Simulation summary

Q: What does r2SCAN+rVV10 give for Co2PdTe6 in P-31m?
A: The spectral extent of optical hyperbolicity is 0.00 eV and the mean imaginary dielectric constant ε₂ due to interband transitions at wavelengths of 800 to 2500 nm is 29.

Task: estimate the r²SCAN result for Ca2InGa6 in P-3m1.
Answer: spectral extent of optical hyperbolicity 0.00 eV and mean imaginary dielectric constant ε₂ due to interband transitions at wavelengths of 800 to 2500 nm 63